Q: What does r2SCAN give for Sr<sub>7</sub>Al<sub>12</sub>WO<sub>24</sub>Se<sub>2</sub> (Cm)?
A: The volume is 17 Å³/atom.

Task: estimate the r2SCAN+D4 result for Ge<sub>2</sub>Te<sub>3</sub> (C2/m).
Answer: exfoliation energy 12.3 meV/Å²

Task: estimate the r2SCAN result for Sc<sub>2</sub>RhIn (P4/mmm).
Answer: net moment 0.0 μB/atom

Task: estimate the band alignment (HSE06, as a correction to r2SCAN+U+rVV10) result for a (010) slab of wolframite-type manganese molybdate.
Answer: barrier for electrons from GaAs by HSE06 at the most stable face -0.13 eV, barrier for holes from GaAs by HSE06 at the most stable face 1.13 eV and limiting barrier from GaAs by HSE06 -0.13 eV